Formula & Space group & Case & Method & Remark & Result \\
\hline
La5PAs4 & Immm & (010) surface, 6.1 Å film & HSE06 & - & computed bandgap 0.42 eV \\
YScAl4N6 & Pm & - & PBEsol & - & atomic volume 9.9 A^3/atom \\
MoPt2SiGe2 & Pmc21 & neutral Ge vacancy (next to 2 Ge, 1 Mo and 5 Pt), 24-atom cell & optB88-vdW & - & electronic DOS in a window of about ±0.4 eV centered on the Fermi energy 0.338 states/eV per atom \\
NbSnS2Se2 & C2/m & sheet, 2 layers & HSE06+D3(BJ) & - & work function φ 5.57 eV \\
Ag5Al2 & R-3m & (10-11) slab, 10.0 Å thin film & PBEsol & doubtful: the cells may differ in a second way, such as a distortion that only some of them made, so their differences needn't come from the stated change & electronic DOS in a window of about ±0.2 eV centered on the Fermi energy 0.326 states/eV per atom \\
ScF3 & Pm-3m & - & r2SCAN & doubtful & electron band mass 1.65 m0 \\
V13Pd3 & Amm2 & neutral vanadium vacancy defect (Va_V) (site 2 of 7), 32-atom host supercell & optB88-vdW & - & electronic DOS in a window of about ±0.4 eV centered on the Fermi energy 1.091 states/eV per atom \\
Sc4Pt2AgZn & R-3m & (11-20) slab, 4.7 Å thin film & r2SCAN & - & work function φ 3.58 eV \\